First-principles data

crystal & symmetry & case & functional & remark & surface energy σ [J m⁻²] \\
\hline
Nb6BiSb & Pm-3 & (111) surface & r²SCAN & - & 1.98 \\
Cu₂AgAsS₄(213) surface & I-42m, no. 121 & - & r²SCAN & may be polar & 0.38 \\
Sn₂Tl₂S₃(31-1) surface & C2/c, no. 15 & - & r²SCAN+rVV10 & - & 0.35 \\
HB₃O₅(001) surface & P2₁, no. 4 & - & r²SCAN & - & 0.36 \\
BiSbOSeS(113) surface & P4/nmm, no. 129 & - & r²SCAN+rVV10 & perhaps lowered by a distortion & 0.28 \\
SnHg₂SiAs₄(110) surface & I-4, no. 82 & - & r²SCAN+rVV10 & - & 0.63 \\
AlCu₃Ti₂(11-23) surface & P6₃/mmc, no. 194 & - & r²SCAN & - & 2.05 \\
LaFe3O6 & C2 & (11-1) surface & r²SCAN & - & 0.78 \\
Co2Be & I4/mcm & (001) surface & GGA-PBEsol & - & 3.06 \\
Pd₃Mn₂Ti₅(11-26) surface & R-3m, no. 166 & - & r²SCAN & perhaps lowered by a distortion & 1.78 \\
lithium scandium oxide(001) surface & I4₁/amd, no. 141 & - & r²SCAN & - & 0.97 \\
bismuth uranate(11-22) surface & P-3m1, no. 164 & - & r²SCAN & - & 0.65 \\
AlZr₂N(10-13) surface & P6₃/mmc, no. 194 & - & r²SCAN & - & 1.86 \\
trigermanium tetranitride(001) surface & P2₁/m, no. 11 & - & r²SCAN & - & 0.27 \\
VN & P63/mmc & (10-10) surface & r²SCAN & - & 2.81 \\
CdAgAcSb₂(01-11) surface & P3m1, no. 156 & - & r²SCAN+rVV10 & may be polar & 0.53 \\
Cu₂Mg₅As₄(112) surface & P-4m2, no. 115 & - & r²SCAN & - & 0.57 \\
BaLa2Se4 & I-42d & (100) surface & r²SCAN & perhaps lowered by a distortion & 0.63 \\
LiNa₅B₆O₁₂(112) surface & P1, no. 1 & - & r²SCAN & perhaps lowered by a distortion & 0.64 \\
full-Heusler Co₂ScSi(210) surface & - & - & r²SCAN & - & 2.17 \\
Zr4PtSi4 & P21/c & (11-1) surface & r²SCAN & - & 1.66 \\
AlTlTe₂(213) surface & I-42d, no. 122 & - & r²SCAN & - & 0.29 \\
MgCa₂S₃(001) surface & Pnma, no. 62 & - & r²SCAN & - & 0.61 \\
Swarts reagent(100) surface & Ama2, no. 40 & - & r²SCAN & - & 0.18 \\
Fe₄Nb₄TaSi₄(121) surface & I4/m, no. 87 & - & r²SCAN & - & 2.47 \\
ZnPtSi(331) surface & F-43m, no. 216 & - & r²SCAN & - & 1.13 \\
manganese monogermanide(11-22) surface & P6₃/mmc, no. 194 & - & r²SCAN & - & 1.29 \\
Mn₂V₂Na₃H₁₂(101) surface & P-4, no. 81 & - & r²SCAN+rVV10 & perhaps lowered by a distortion & 0.84 \\
Ba2Ge & Fm-3m & (331) surface & r²SCAN & - & 0.44 \\
Mn₃VNb₂(11-20) surface & R-3m, no. 166 & - & r²SCAN & - & 2.47 \\
Sn₄Pd₄VHf₃(100) surface & P-43m, no. 215 & - & r²SCAN & - & 1.61 \\
Cd₂MgAs₂(10-11) surface & P-3m1, no. 164 & - & r²SCAN+rVV10 & - & 0.73 \\